Calculated properties

Q: What does PBEsol (partly with r2SCAN force constants) + T-matrix and Boltzmann transport give for ruthenium on the gallium site (Ru(Ga)) in alpha-GaN (charge state +1, free-carrier scattering neglected, defect concentration 1 × 10²⁰ cm⁻³, directionally averaged) (remark: the same calculation in r2SCAN missed its lab check on dopants that give free carriers; the defect's scattering is probably a little low; from a small supercell, whose images affect the defect strongly)?
A: The κ_lat at 300 K with boundary scattering (L = 20 nm) is 16.5 W/m-K, the κ_lat at 300 K with boundary scattering (L = 100 nm) is 37.2 W/m-K and the κ_lat at 300 K with boundary scattering (L = 1000 nm) is 73.7 W/m-K.

Q: What does r2SCAN+rVV10 give for the etch step (*N)2(*NH)Si(OH) + H2O(g) → (*N)2Si(OH)2···*NH2 (H2O adding across the Si-N back bond (to *NH)) on β-Si3N4(0001) with 6.0 OH and 6.0 NH per nm² (1.50 nm² cell) (remark: the surface is metastable, as it has a lower form)?
A: The Si–O distance of the newly created bond at the product geometry is 1.77 Å and the N–H distance of the newly created bond at the product geometry is 1.03 Å.

Task: estimate the harmonic transition-state theory on rev-vdW-DF2 result for the reaction star-C4* → CCC* + C* on Al/Sc-terminated Al3Sc(111) (star-C4: three bare carbon atoms around a fourth) (remark: this method missed its lab check on barriers).
Answer: base-10 logarithm of the forward reaction rate constant in s⁻¹ at 200 °C -6.6, base-10 logarithm of the forward reaction rate constant in s⁻¹ at 300 °C -3.1 and base-10 logarithm of the forward reaction rate constant in s⁻¹ at 400 °C -0.6

Q: What does HSE06 on r2SCAN geometries give for a Ga atom (bonded to 5 O; 3.36 Å from the defect) at interstitial H (charge -1; as H on metal; nearest metals Ga at 1.5 Å, Zn at 2.5 Å, In at 2.6 Å, Zn at 2.9 Å and In at 3.3 Å) in amorphous InGaZnO4 quenched at 270 K/ps (remark: such values missed their lab check; a learned potential made the glass; usually not the lowest form at this charge)?
A: The NQCC C_Q for Ga-71 is 11.8 MHz.

Q: What does ωB97X-D3(BJ) give for gaseous W(NtBu)2 (name: bis(tert-butylimido)tungsten)?
A: The charge on the W atom from Hirshfeld population analysis (HPA) is 0.35 e and the Hirshfeld charge on each tert-butylimido ligand is -0.17 e.

Task: estimate the binary-encounter-Bethe (BEB) theory on Hartree-Fock orbitals with an ωB97M-V threshold result for gaseous Re(NH2) (name: amidorhenium) (remark: not checked against measurements; Hartree-Fock's electronic state may differ from DFT's).
Answer: σ_ion (total, electron impact, 50 eV) 8.15 Å², σ_ion (total, electron impact, 70 eV) 8.31 Å², σ_ion (total, electron impact, 100 eV) 7.94 Å², σ_ion (total, electron impact, 200 eV) 6.24 Å², σ_ion (total, electron impact, 500 eV) 3.66 Å² and σ_ion (total, electron impact, 1000 eV) 2.22 Å²

Task: estimate the rev-vdW-DF2 result for CH adsorbed on the Rh (111) facet.
Answer: q_ads (Bader) -0.28 e, change in work function due to adsorption of one adsorbate per 1.01 nm² -0.18 eV and highest adsorbate normal-mode frequency (harmonic approximation) 2956 cm-1

Q: What does ωB97M-V//ωB97X-D3(BJ) give for the gas-phase ion-pair formation e⁻ + Ti(OEt)2 → Ti(OEt)⁺ + OEt⁻ + e⁻ (remark: not checked against measurements)?
A: The 0 K thermochemical threshold energy is 9.28 eV.

Q: What does PBEsol on r2SCAN geometries give for Au interstitial in a-Ta36Si14N50 (relaxed from the largest voids, site-averaged) (remark: the same calculation in r2SCAN missed its lab check; a learned potential made the glass; the glass settled further at some sites; other atoms move most in some hops; single hops understate the barrier to diffusion)?
A: The minimum single-hop barrier is 1.24 eV and the saddle-point energy of the lowest-barrier hop relative to bulk Au is 2.15 eV.

Task: estimate the r2SCAN+rVV10 result for GaN (wurtzite), La content 16.7% of cation sites (single-domain (0001) epitaxial film, -1% biaxial strain, alloy modeled by one Ga40La8N48 SQS).
Answer: frozen-ion piezoelectric stress coefficient e33 -1.02 C/m2, piezoelectric tensor component e33, internal-displacement contribution 1.80 C/m2 and unrelaxed-ion elastic constant C33 381 GPa

Task: estimate the rev-vdW-DF2 result for the reaction 5/2 RuSi(s) + Ru(CO)5(g) → 5/2 SiO2(s) + 7/2 Ru(s) + 5 C(s) (remark: this method missed its lab check, putting depositions too far uphill).
Answer: reaction energy without zero-point or thermal corrections -12.07 eV, reaction Gibbs energy at 200 °C with all gaseous species at partial pressures of 1 bar -10.03 eV, reaction Gibbs energy at 300 °C with all gaseous species at partial pressures of 1 bar -9.64 eV and reaction Gibbs energy at 400 °C with all gaseous species at partial pressures of 1 bar -9.24 eV

Task: estimate the PBEsol ΔSCF on HSE06 geometries result for a Si atom (bonded to 2 O at 1.63 to 1.83 Å and 2 Si at 2.36 to 2.37 Å; 2.4 Å from the defect's centre; 0.7 Å into the Si0.75Ge0.25 from the interface) at interstitial H (charge +1; 1.0 Å into the amorphous SiO2 from the interface) in a stack of SiO2/strained-Si0.75Ge0.25(001) (in-plane lattice constant of Si) (remark: atoms' shifts narrowly missed their lab check; one small model of the interface; the alloy is an ordered stand-in; the frozen core made Si's shifts 12% too large in test molecules).
Answer: Si 2p binding energy shift referenced to the average in the interior of defect-free Si0.75Ge0.25 2.54 eV, initial-state component of the Si 2p binding-energy shift, referenced to the average peak position inside the pristine Si0.75Ge0.25 2.07 eV and Si 2p core-level shift due to final-state screening, measured from the interior average of the Si0.75Ge0.25 with the defect absent 0.47 eV

Q: What does HSE06//r2SCAN+rVV10 give for a rearranged form of bare monoclinic HfO2(001), after replacing 8.5 O per nm² by S (1.05 nm² surface cell) (remark: a rebuilt layer, which a real surface needn't reach)?
A: The vacuum level shift relative to the unmodified surface, referenced to the electrostatic potential deep in the slab is 0.92 eV.

Task: estimate the ωB97X-D3(BJ) result for the gas-phase addition MoO2I2 + SiH4 → MoH(O)(SiH3O)I2.
Answer: molar reaction entropy Δ_rS at T = 298 K and p = 1 bar -130.6 J/(mol K) and zero-point energy correction to the reaction enthalpy 9.0 kJ mol⁻¹

Q: What does HSE06 on r2SCAN geometries give for a Ga atom (neighbours O at 1.80, 1.87, 1.89 and 1.90 Å; nearest metal Ga at 2.94 Å; 2.37 Å from the defect) at interstitial H (charge +1; as a hydroxyl; nearest metals Ga at 2.4 Å, Ga at 2.6 Å, Ga at 2.6 Å, Ga at 3.1 Å and Ga at 3.4 Å) in glassy Ga2O3 (remark: such values missed their lab check; a learned potential made the glass; includes a lasting rearrangement of the glass)?
A: The NQCC C_Q for Ga-71 is -24.5 MHz and the quadrupolar asymmetry parameter η_Q is 0.29.

Q: What does r2SCAN with HSE06 band edges give for B on Ca's site in CaF2 (Fm-3m) (in the growth that favours it most, with chemical potentials relative to the elements of 0 eV for B and -4.27 eV for Ca) (remark: the defect may not keep this charge in a larger cell; an unsure finite-size correction; not checked against measurements)?
A: The defect formation energy at the valence band maximum (q = -4) is 38.22 eV.

Q: What does r2SCAN+rVV10 give for a shorted capacitor of polar (Pca21) Hf0.5Zr0.5O2 (001) between Mo(110) electrodes (8 cation planes thick, ordered alloy, bcc Mo strained to fit the film, abrupt single-domain model, polarization counted from cubic fluorite, with Nb in place of all the outermost cations and 1/2 O added for each outermost cation at its top interface, polarized toward the top interface, planes counted from the interface that the polarization points away from) (remark: not checked against measurements)?
A: The out-of-plane polar off-centering of cations relative to anions in cation plane 8 is 0.43 Å.

Task: estimate the ωB97M-V/C-PCM//B3LYP-D4 result for Si–Cl scission by aqueous OH⁻ in Si(OSiH3)(OH)2-Cl (cluster model for residual chlorine in SiO2) (microsolvated by 3 additional H2O, c(etchant) = 1 mol/L, direct path without an adduct) (remark: this method missed its lab check).
Answer: ΔG(separated reactants → reactant complex) at 25 °C -37.0 kJ mol⁻¹, transition-state free energy relative to infinitely separated reactants at 25 °C (Si–O bond forms as Si–Cl bond breaks) 7.6 kJ mol⁻¹ and Gibbs free energy of the product complex relative to the separated reactants at 25 °C -133.2 kJ mol⁻¹

Q: What does r2SCAN on r2SCAN+rVV10 geometries give for a surface O atom (bonded to H and Al, and to Al of the adsorbate; 0.1 Å below the adsorbate-free surface's top heavy atom) beside intact adsorbed AlMe3 on amorphous Al2O3 with 7.2 OH per nm² (coverage 0.90 per nm²) (remark: one small patch, and a learned potential made the glass; the surface is metastable, as it has a lower form; at best metastable, as a reacted form is lower; a bond of the surface opens)?
A: The Q_Bader of O (ground state) is -1.53 e and the final-state Bader charge of O, including the core-hole charge is -0.92 e.

Task: estimate the RPBE on r2SCAN+rVV10 geometries result for single Bi adatom on suspended monolayer 1H (trigonal prismatic) MoS2 with one Mo site occupied by Nb (remark: not checked against measurements; assumes that the spin changes freely).
Answer: energy barrier for passing through the monolayer from the landing site 7.30 eV

Task: estimate the ωB97M-V without VV10//ωB97X-D3(BJ) result for gaseous Si(OtBu)2 (name: bis(tert-butoxo)silicon) (remark: not checked against measurements).
Answer: static isotropic electronic polarizability α_iso 20.4 Å^3

Q: What does r2SCAN+rVV10 give for charge-compensated V-doped monoclinic HfO2 (P21/c) with V on 12.5% of the metal sites and metal vacancies on 3.12% of the metal sites (no applied stress, one SQS realization with cell contents Hf27V4O64) (remark: not checked against measurements)?
A: The bulk modulus (Voigt–Reuss–Hill average) is 191 GPa and the G_VRH is 85 GPa.

Task: estimate the r2SCAN with semicore states result for a Zn atom (bonded to 4 O at 1.92 to 1.99 Å) in amorphous InGaZnO_x (In/Ga/Zn molar ratio 5/1/3) (defect-free, melt-quenched sample 1) (remark: such values missed their lab check; a learned potential made the glass).
Answer: ⁶⁷Zn quadrupolar coupling constant C_Q -19.0 MHz

Task: estimate the r2SCAN-D4/SMD//B3LYP-D4 result for the aqueous cleavage of the Si-N bond of Si(NHSiH3)2(OH)-NHSiH3 (a cluster model of silicon nitride) by H2PO4⁻ (3 further explicit waters, etchant at 1 mol/L, an alternative to the lowest path found, associative path) (remark: this method missed its lab check; ωB97M-V's Si-N barriers are far below those from measured etch rates).
Answer: Gibbs energy of activation at 25 °C taken as the largest increase from the reactants or any preceding minimum 54.6 kJ mol⁻¹